Calculated properties

Crystal  Symmetry  Functional  net magnetization [μB per atom]
ordered Mg2.5Hg0.5Pd2Pt  P4mm  DFT-r2SCAN  0.00